Calculated properties

HSE06 ΔSCF on r2SCAN+rVV10 geometries gives a C atom (in C8H19HfN2; bonded to 3 H and C; one of 4 alike) of the adsorbed product of the step O-Hf(NEt2)3* → O-Hf(NEt2)(NEtCHMe)* + HNEt2 (earlier: Hf(NEt2)4 binds at O-H and loses NEt2 as HNEt2) on hydroxylated α-cristobalite SiO2(101) (single silanols, 4.9 OH/nm²) (surface coverage 0.61 nm⁻²) (remark: not checked against measurements; the product may have lower forms) a core-level C 1s binding-energy shift (relative to C bonded to 3 H and C in gaseous Hf(NEt2)4) of -0.13 eV. RPBE ΔSCF on r2SCAN+rVV10 geometries gives a C atom (bonded to 3 H and Al; one of 2 alike) of intact adsorbed AlMe2Cl on Mo(110), with half a layer of O in threefold hollows (2×1) (coverage 0.89 per nm²) (remark: not checked against measurements; at best metastable, as a reacted form is lower) a core-level C 1s binding-energy shift (relative to C bonded to 3 H and Al in gaseous AlMe2Cl, after adding the adsorbate-free surface's work function) of -1.54 eV. PBEsol ΔSCF on r2SCAN+rVV10 geometries gives a C atom (bonded to 2 H, C and Ru) of intact adsorbed (2,4-dimethylpentadienyl)(ethylcyclopentadienyl)ruthenium on (2×2)-O/Ru(0001) (0.25 ML, hcp hollow) (surface coverage 0.99 nm⁻²) (remark: not checked against measurements) a core-level C 1s binding-energy shift (relative to C bonded to 2 H, C and Ru in gaseous Ru(EtCp)(dmpd), after adding the adsorbate-free surface's work function) of 0.06 eV. PBEsol ΔSCF on r2SCAN+rVV10 geometries gives a C atom (in C6H6N; bonded to H and 2 C; one of 5 alike) of the adsorbed product of the step OH* + aniline → NHPh* + H2O on hydroxylated β-Ga2O3(010) surface with 5.8 terminal and 5.8 bridging OH groups per nm² (surface coverage 0.73 nm⁻²) (remark: not checked against measurements; the product may have lower forms) a core-level C 1s binding-energy shift (relative to C bonded to H and 2 C in gaseous aniline, 1.39 and 1.40 Å from its heavy neighbours) of -1.21 eV. PBEsol ΔSCF on r2SCAN+rVV10 geometries gives a C atom (in C8H13HfO; bonded to 3 H and O) of the adsorbed product of the step O-H* + Hf(MeCp)2Me(OMe) → O-Hf(MeCp)Me(OMe)* + MeCpH on OH-terminated m-HfO2(-111) (terminal OH: 2.3 nm⁻², bridging OH: 2.3 nm⁻²) (surface coverage 0.76 nm⁻²) (remark: not checked against measurements; the product may have lower forms) a core-level C 1s binding-energy shift (relative to C bonded to 3 H and O in gaseous Hf(MeCp)2Me(OMe)) of -0.45 eV. HSE06 ΔSCF on r2SCAN geometries gives the (B(Si) + H(i)) complex in 4H-silicon carbide [#186] (4H polytype, charge 0, on the Si site with 4 C at 1.89 to 1.90 Å, atom: C with 1 B at 1.65 Å and 3 Si at 1.90 to 1.92 Å, 1.6 Å from the defect) (remark: such values missed their lab check) a core-level C 1s binding-energy shift (relative to the same site in the perfect crystal) of 0.16 eV and a core-level C 1s binding-energy shift (relative to the mean over C's sites in the perfect crystal) of 0.19 eV. HSE06 ΔSCF on r2SCAN+rVV10 geometries gives a C atom (in C3H7O; bonded to 3 H and C; one of 2 alike) of reacted acetone (turned into C3H7O (with H from the slab, on Si)) on Si(100)-(2×1), with one OH and one H on each dimer, and every OH on the same side of the row (coverage 0.85 per nm²) (remark: not checked against measurements; other products may be lower) a core-level C 1s binding-energy shift (relative to C bonded to 3 H and C in gaseous acetone) of -2.07 eV. RPBE ΔSCF on r2SCAN+rVV10 geometries predicts that a C atom (in CF2; bonded to 2 F, and to Ni of the surface) of reacted CF3 (split into CF2 (on Ni) and F (on Al)) on bare NiAl(110) (coverage 1.08 per nm²) (remark: not checked against measurements; other products may be lower) has a core-level C 1s binding-energy shift (relative to C bonded to 4 H in gaseous CH4, after adding the adsorbate-free surface's work function) of 0.91 eV. HSE06 ΔSCF on r2SCAN+rVV10 geometries predicts that a C atom (in CH3O; bonded to 3 H and O, and to La of the surface) of reacted MeOH (split into CH3O (on La) and H (on La and O)) on La2O3(0001) (hexagonal phase, clean surface) (surface coverage 0.83 nm⁻²) (remark: not checked against measurements; other products may be lower; a little less sure, as it converged slowly) has a core-level C 1s binding-energy shift (relative to C bonded to 3 H and O in gaseous MeOH) of -1.70 eV. r2SCAN ΔSCF gives the (Sn(C) + Va(C)) complex in cubic diamond (carbon) (charge -2, atom: C with 3 C at 1.51 Å and 1 Sn at 2.09 Å, 2.1 Å from the defect) (remark: such values missed their lab check) a core-level C 1s binding-energy shift (relative to the perfect crystal) of -3.76 eV, an initial-state part of the C 1s shift (relative to the perfect crystal) of -3.61 eV and a final-state (screening) part of the C 1s shift (relative to the perfect crystal) of -0.15 eV. r2SCAN ΔSCF on r2SCAN+rVV10 geometries gives a C atom (in C4FeO4; bonded to O and Fe; one of 2 alike) of reacted Fe(CO)5 (split into C4FeO4 (on Cu) and CO (on Cu)) on clean Cu(111) (surface coverage 1.14 nm⁻²) (remark: not checked against measurements; other products may be lower) a core-level C 1s binding-energy shift (relative to C bonded to O and Fe in gaseous Fe(CO)5, the mean over its unlike such atoms, after adding the adsorbate-free surface's work function) of -3.08 eV, an initial-state part of the C 1s shift (relative to C bonded to O and Fe in gaseous Fe(CO)5, the mean over its unlike such atoms, after adding the adsorbate-free surface's work function) of -0.51 eV and a final-state (screening) part of the C 1s shift (relative to C bonded to O and Fe in gaseous Fe(CO)5, the mean over its unlike such atoms, after adding the adsorbate-free surface's work function) of -2.57 eV. PBEsol ΔSCF on r2SCAN+rVV10 geometries gives a C atom (in C4F6, which has no bond to the surface; bonded to F and 2 C; one of 2 alike) of reacted octafluorocyclobutane (split into C4F6 (with no bond to the surface) and 2 × F (on Si)) on pristine (010) facet of Pnma NiSi (smallest lattice constant b) (surface coverage 0.89 nm⁻²) (remark: not checked against measurements; the thin slab distorts; the surface is metastable, as it has a lower form; other products may be lower; a charge-transfer final state, so the main line may lie higher) a core-level C 1s binding-energy shift (relative to C bonded to 2 F and 2 C in gaseous C4F8, after adding the adsorbate-free surface's work function) of -4.81 eV.